Computed values

DFT (r2SCAN) gives BiCd2SbO6 (R3) an E_f of -1.40 eV per atom.

DFT (r2SCAN) predicts that CeCrP2N6 (C2/c, No. 15) has an E_f of -0.89 eV per atom.

r2SCAN+rVV10 predicts that TlIn5S6 (P2_1/m, No. 11) has an E_f of -0.71 eV per atom.

DFT (r2SCAN) gives Mg2Rh (Pnma, No. 62) an E_f of -0.40 eV per atom.

DFT (r2SCAN) predicts that LaCuGaGe2 (I-4m2) has an E_f of -0.47 eV per atom.

r2SCAN+rVV10 predicts that C8H6BrCl3O (P-1, No. 2) has an E_f of -0.17 eV per atom.

DFT (r2SCAN) predicts that YZrGe (P4/nmm, No. 129) has an E_f of -0.81 eV per atom.

r2SCAN+U predicts that Cs2TiF5 (Pmmm, No. 47) has an E_f of -3.42 eV per atom.

DFT (r2SCAN) predicts that Sr4Pt3P (Pmm2, No. 25) has an E_f of -0.97 eV per atom.

r2SCAN+rVV10 gives C15H16N2S (P-1, No. 2) an E_f of -0.05 eV per atom.

r2SCAN+U gives BaFeCr2O8 (P-1, No. 2) an E_f of -2.08 eV per atom.

r2SCAN+rVV10 gives Cs3NdBi2Te6 (C2/m) an E_f of -1.05 eV per atom.

r2SCAN+rVV10 gives Rb2LaScSe4 (P2/m, No. 10) an E_f of -1.94 eV per atom.

DFT (r2SCAN) gives La2Ir3Al5 (Ibam, No. 72) an E_f of -0.88 eV per atom.

r2SCAN+rVV10 gives C12H8AgF6N6P (P-1) an E_f of -0.50 eV per atom.

DFT (r2SCAN) predicts that V2MnCo3Ga2 (Pn-3m) has an E_f of -0.28 eV per atom.

r2SCAN+rVV10 gives B2TeO5 (C2/c, No. 15) an E_f of -1.95 eV per atom.

DFT (r2SCAN) predicts that HfZn4 (Imma, No. 74) has an E_f of -0.18 eV per atom.

r2SCAN+U gives CaV2O4 (Fddd, No. 70) an E_f of -2.73 eV per atom.

r2SCAN+U predicts that La2MgNiO6 (C2/m) has an E_f of -2.83 eV per atom.

DFT (r2SCAN) gives Sr2AuSi (P2_1/m, No. 11) an E_f of -0.62 eV per atom.

DFT (r2SCAN) gives Hf2FeCo (Fm-3m, No. 225) an E_f of -0.28 eV per atom.

DFT (r2SCAN) gives Ni2Rh4IrPt2 (C2/m) an E_f of 0.00 eV per atom.

DFT (r2SCAN) predicts that CoPdPt4 (P4/mmm, No. 123) has an E_f of -0.08 eV per atom.